DFT results

Q: What does HSE06+D3(BJ) give for TaNbS$_{4}$ (P$\bar{6}$m2) (periodic 1/1 multilayer)?
A: The electronic DOS in a window of about ±0.4 eV centered on the Fermi energy is 0.560 states/eV per atom.

Task: estimate the PET-OMat-S (machine-learned potential) result for Hf$_{2}$Fe$_{7}$ (C2/m).
Answer: Θ$_{D}$ (elastic) 324.2 K